Computed values

Task: estimate the DFT-HSE06 result for MoCo4Al3 (space group P4/mmm).
Answer: frequency of the lowest Γ-point optical mode (negative values denote imaginary frequencies) 183.0 cm-1

Q: What does SCAN give for tetragonal CuLiAu6Sc4 (space group #107) (remark: doubtful: it includes the strain energy of another functional's geometry)?
A: The ΔHf is -0.90 eV per atom.